lacunar spinel GaNb<sub>4</sub>Se<sub>8</sub>(001) surface, d<sub>slab</sub> = 5.2 Å; PBEsol; mean distance to the nearest neighbour: 2.511 Å; distance between the film's outermost nuclei: 3.372 Å; shortest distance between two atoms: 2.463 Å
alpha-cristobalite silica(001) surface, d<sub>slab</sub> = 10.6 Å; PBE; mean distance to the nearest neighbour: 1.600 Å; distance between the film's outermost nuclei: 9.931 Å; shortest distance between two atoms: 1.527 Å
wurtzite gallium phosphide(11-20) surface in P6<sub>3</sub>mc, No. 186, d<sub>slab</sub> = 3.8 Å; PBEsol; mean distance to the nearest neighbour: 2.282 Å; distance between the film's outermost nuclei: 2.285 Å; shortest distance between two atoms: 2.282 Å
CuS2 in Pa-3, (001) surface, 5.7 Å film; PBEsol; mean distance to the nearest neighbour: 2.157 Å; distance between the film's outermost nuclei: 4.092 Å; shortest distance between two atoms: 2.062 Å
GeTe, (11-20) film, about 13 Å thick, with Cd for the outermost Ge; PBE; mean distance to the nearest neighbour: 2.794 Å; height between the outermost atoms: 11.38 Å; distance from a replaced site to the nearest atom of the rest of the film: 2.781 Å
Co2CrSi in Fm-3m, (110) surface, 8.0 Å film; PBE; mean distance to the nearest neighbour: 2.357 Å; distance between the film's outermost nuclei: 6.232 Å; shortest distance between two atoms: 2.267 Å
L10 NiZn(110) surface, d<sub>slab</sub> = 5.7 Å; PBEsol; mean distance to the nearest neighbour: 2.436 Å; distance between the film's outermost nuclei: 3.921 Å; shortest distance between two atoms: 2.384 Å
anti-NiAs-type niobium nitride(10-10) surface, d<sub>slab</sub> = 10.3 Å; PBE; mean distance to the nearest neighbour: 2.170 Å; distance between the film's outermost nuclei: 9.076 Å; shortest distance between two atoms: 2.134 Å
cadmium zinc sulfide Cd<sub>2</sub>Zn<sub>3</sub>S<sub>5</sub> in R3m, No. 160, (11-20) face, d<sub>slab</sub> = 5.9 Å; PBEsol; mean distance to the nearest neighbour: 2.311 Å; distance between the film's outermost nuclei: 4.471 Å; shortest distance between two atoms: 2.239 Å
Mo<sub>2</sub>SeTe<sub>3</sub> in Pmn2<sub>1</sub>, No. 31, 2D form, layer count 2; rev-vdW-DF2; mean distance to the nearest neighbour: 2.639 Å; height between the outermost atoms: 10.69 Å; mean spacing of the layers: 6.979 Å
LaNi2P2 in I4/mmm, (100) surface, 8.0 Å film; PBE; mean distance to the nearest neighbour: 2.363 Å; distance between the film's outermost nuclei: 6.252 Å; shortest distance between two atoms: 2.187 Å
TiPdGe in P-62m, (10-10) surface, 13.2 Å film; r²SCAN; mean distance to the nearest neighbour: 2.547 Å; distance between the film's outermost nuclei: 11.85 Å; shortest distance between two atoms: 2.442 Å
ruthenium dioxide (RuO<sub>2</sub>) in P4<sub>2</sub>/mnm, No. 136, (001) face, d<sub>slab</sub> = 7.7 Å; r²SCAN; mean distance to the nearest neighbour: 1.885 Å; distance between the film's outermost nuclei: 6.058 Å; shortest distance between two atoms: 1.833 Å
yttrium bismuth telluride YBiTe<sub>3</sub> in R3m, No. 160, 2D form, layer count 2; PBE+D3(BJ); mean distance to the nearest neighbour: 3.040 Å; height between the outermost atoms: 17.71 Å; mean spacing of the layers: 10.34 Å
ordered Mg0.5Cd0.5Cl2 in C2/m, sheet, 1L; PBE+D3(BJ); mean distance to the nearest neighbour: 2.542 Å; height between the outermost atoms: 2.890 Å; lattice constant a: 3.716 Å; lattice constant b: 6.483 Å
HfNiGeSi in Pmn21, (100) surface, 7.8 Å film; PBEsol; mean distance to the nearest neighbour: 2.435 Å; distance between the film's outermost nuclei: 6.237 Å; shortest distance between two atoms: 2.269 Å
ZnAl2 in Immm, (001) surface, 8.5 Å film; PBEsol; mean distance to the nearest neighbour: 2.723 Å; distance between the film's outermost nuclei: 6.826 Å; shortest distance between two atoms: 2.723 Å
ZrTi<sub>3</sub>N<sub>4</sub>Cl<sub>4</sub> in Cmm2, No. 35, 2D form, 1L nanosheet; PBE+D3(BJ); mean distance to the nearest neighbour: 2.165 Å; height between the outermost atoms: 5.351 Å; lattice constant a: 6.646 Å; lattice constant b: 7.942 Å
WMoGeSi<sub>3</sub>(110) surface in P4mm, No. 99, d<sub>slab</sub> = 4.6 Å; PBEsol; mean distance to the nearest neighbour: 2.529 Å; distance between the film's outermost nuclei: 3.015 Å; shortest distance between two atoms: 2.493 Å
B2 CoAl in Pm-3m, (110) surface, 16.1 Å film; PBE; mean distance to the nearest neighbour: 2.443 Å; distance between the film's outermost nuclei: 14.33 Å; shortest distance between two atoms: 2.396 Å
Al<sub>2</sub>PAs(11-20) surface in P3m1, No. 156, d<sub>slab</sub> = 7.9 Å; PBE; mean distance to the nearest neighbour: 2.371 Å; distance between the film's outermost nuclei: 6.571 Å; shortest distance between two atoms: 2.318 Å
HfZrNi2Sn2 in R3m, (11-20) surface, 6.4 Å film; LDA; mean distance to the nearest neighbour: 2.536 Å; distance between the film's outermost nuclei: 4.491 Å; shortest distance between two atoms: 2.484 Å
vanadium molybdenum cobalt silicide VMoCo<sub>2</sub>Si<sub>2</sub> in Pmn2<sub>1</sub>, No. 31, (100) face, d<sub>slab</sub> = 3.5 Å; PBEsol; mean distance to the nearest neighbour: 2.324 Å; distance between the film's outermost nuclei: 2.507 Å; shortest distance between two atoms: 2.310 Å
indium (In) in I-43d, No. 220, (001) face, d<sub>slab</sub> = 5.6 Å; r²SCAN; mean distance to the nearest neighbour: 3.048 Å; distance between the film's outermost nuclei: 4.776 Å; shortest distance between two atoms: 3.031 Å
BaPbSn2F8 in C2/m, sheet, 1 layer; rev-vdW-DF2; mean distance to the nearest neighbour: 2.233 Å; height between the outermost atoms: 6.466 Å; lattice constant a: 4.360 Å; lattice constant b: 7.599 Å
PdSeS in P212121, (010) surface, 5.8 Å film; PBEsol; mean distance to the nearest neighbour: 2.272 Å; distance between the film's outermost nuclei: 4.522 Å; shortest distance between two atoms: 2.266 Å
L10 NiCu(110) surface, d<sub>slab</sub> = 14.0 Å; PBEsol; mean distance to the nearest neighbour: 2.447 Å; distance between the film's outermost nuclei: 12.22 Å; shortest distance between two atoms: 2.406 Å
copper zirconium phosphide Cu<sub>2</sub>ZrP<sub>2</sub> in P-3m1, No. 164, (0001) face, d<sub>slab</sub> = 6.1 Å; PBEsol; mean distance to the nearest neighbour: 2.297 Å; distance between the film's outermost nuclei: 3.763 Å; shortest distance between two atoms: 2.197 Å
cinnabar mercury telluride(10-10) surface in P3<sub>1</sub>21, No. 152, d<sub>slab</sub> = 13.7 Å; PBE; mean distance to the nearest neighbour: 2.752 Å; distance between the film's outermost nuclei: 13.44 Å; shortest distance between two atoms: 2.694 Å
barium strontium oxide BaSrO<sub>2</sub> in P4/mmm, No. 123, (110) face, d<sub>slab</sub> = 10.9 Å; PBE; mean distance to the nearest neighbour: 2.562 Å; distance between the film's outermost nuclei: 8.342 Å; shortest distance between two atoms: 2.439 Å
VTiCN(11-20) surface in R3m, No. 160, d<sub>slab</sub> = 5.8 Å; LDA; mean distance to the nearest neighbour: 1.937 Å; distance between the film's outermost nuclei: 4.460 Å; shortest distance between two atoms: 1.862 Å
AlBN2 in P3m1, (11-20) surface, 8.6 Å film; PBEsol; mean distance to the nearest neighbour: 1.593 Å; distance between the film's outermost nuclei: 7.439 Å; shortest distance between two atoms: 1.440 Å